DFT results

amorphous HfO₂ with 6.7×10¹⁴ OH/cm², inhibitor layer of methanethiol (bound by MeSH + OH* → CH3S* + H2O), lateral cell area 1.19 nm², 0.8 molecules per square nanometre; r2SCAN+rVV10 (remark: one patch of a glass that a learned potential made); average length of the S–Hf bonds anchoring the molecules to the surface: 2.68 angstrom; mean fragment charge (Bader) for the largest adsorbed piece of a molecule: -0.61 e; supercell dipole moment change from the uninhibited surface, positive when the positive end points to the vacuum: -0.10 e Å